triclinic In4SiGeS10 (space group P1, No. 1) was studied in r2SCAN meta-GGA (remark: doubtful), where its harmonic mean of the directional hole effective masses equals 0.953 m_e.
C5H5Br2N (space group Pca21) (at 1.5 GPa) was studied in r2SCAN+D3(BJ), where its minimum optical phonon frequency ω_min at the Γ point (imaginary modes negative) equals 18.88 cm-1.